Calculated properties

At the r2SCAN level, the (100) facet of orthorhombic cadmium zinc sulfide (Cd₂ZnS₃) (space group Imm2, No. 44) shows a surface energy γ of 0.46 J/m2.
According to r2SCAN+U+rVV10, monoclinic Mo₇TeBr₁₆Cl₈ (space group Cm, No. 8) has a formation enthalpy of -0.88 eV/atom.
At the r2SCAN level, the (121) facet of tetragonal ditantalum boride (space group I4/m, No. 87) shows a work function Φ of 4.42 eV.
At the r2SCAN level, chalcopyrite Ga₂SbAs shows a net magnetization of 0.00 Bohr magnetons per atom.
At the r2SCAN level, the (100) surface of Co5Ga (space group C2/m) shows a surface energy γ of 2.25 J/m2.
According to r2SCAN, the He interstitial (Heᵢ) in hexagonal lanthanum ruthenium phosphide (La₂Ru₁₂P₇) (space group P-6, No. 174) has a He-induced change in net cell magnetic moment (one atom added) of 0.00 Bohr magnetons.
At the the study of doping limits (r2SCAN+rVV10, against HSE06's band edges) level, orthorhombic Cd₄Te₃Se (space group Pmm2, No. 25) shows a depth of the n-type pinning level below the bottom of the conduction band of -0.47 eV and a p-type doping limit relative to the valence band maximum of -0.21 eV.
At the r2SCAN level, tetragonal Ta-Mo compound Ta₅Mo₁₁ (space group P4/mmm, No. 123) shows a formation enthalpy of -0.17 eV/atom.